Crystal & System & Functional & Remark & C_Q (e²qQ/h) of ⁷¹Ga [MHz] \\
\hline
amorphous InGaZnO$_4$ with a low mass density of 5.53 g cm⁻³ & Ga atom (bonded to 4 O at 1.82 to 1.91 Å), defect-free, quenched sample 6 & HSE06 on r²SCAN geometries & such values missed their lab check; a learned potential made the glass; the sign means little, as η is near 1 & 18.4 \\